First-principles data

monoclinic Ni8Zn2In [C2/m] / r2SCAN / 5p orbital population per In atom (occupied states) 2.7 / occupied In 5p band center relative to the Fermi level -4.06 eV
monoclinic Rb3NpPu2Se6 [C2/m] / r2SCAN+rVV10 / 5f orbital population per Pu atom (occupied states) 5.3 / Pu 5f-band center vs. VBM (occupied states) -0.80 eV / 4p orbital population per Se atom (occupied states) 4.7 / Se 4p-band center vs. VBM (occupied states) -2.55 eV
monoclinic CsRb2AgF6 [P21/c] / r2SCAN / 2p orbital population per F atom (occupied states) 5.7 / F 2p-band center vs. VBM (occupied states) -2.07 eV
trigonal Zn4GaAl7 [P-3m1] / r2SCAN / 3d orbital population per Zn atom (occupied states) 9.9 / occupied Zn 3d band center relative to the Fermi level -7.95 eV / 4s orbital population per Ga atom (occupied states) 1.1 / occupied Ga 4s band center relative to the Fermi level -5.66 eV / 4p orbital population per Ga atom (occupied states) 2.0 / occupied Ga 4p band center relative to the Fermi level -4.74 eV
orthorhombic YSn3 [Cmcm] / r2SCAN / 4d orbital population per Y atom (occupied states) 2.2 / occupied Y 4d band center relative to the Fermi level -2.21 eV / 5s orbital population per Sn atom (occupied states) 1.4 / occupied Sn 5s band center relative to the Fermi level -7.21 eV / 5p orbital population per Sn atom (occupied states) 2.6 / occupied Sn 5p band center relative to the Fermi level -2.74 eV
Ir2CuInB [P4/mmm] / r2SCAN / 5d orbital population per Ir atom (occupied states) 8.0 / occupied Ir 5d band center relative to the Fermi level -3.31 eV / 3d orbital population per Cu atom (occupied states) 9.7 / occupied Cu 3d band center relative to the Fermi level -3.45 eV / 5s orbital population per In atom (occupied states) 1.1 / occupied In 5s band center relative to the Fermi level -7.21 eV
HfZr3C4 [Pm-3m] / r2SCAN / 5d orbital population per Hf atom (occupied states) 2.7 / 4d orbital population per Zr atom (occupied states) 2.7 / 2p orbital population per C atom (occupied states) 3.3 / occupied C 2p band center relative to the Fermi level -2.63 eV
tetragonal ScIr4B4 [P42/nmc] / r2SCAN / 3d orbital population per Sc atom (occupied states) 1.7 / occupied Sc 3d band center relative to the Fermi level -2.88 eV / 5d orbital population per Ir atom (occupied states) 7.8 / occupied Ir 5d band center relative to the Fermi level -4.16 eV / 2p orbital population per B atom (occupied states) 2.6 / occupied B 2p band center relative to the Fermi level -5.66 eV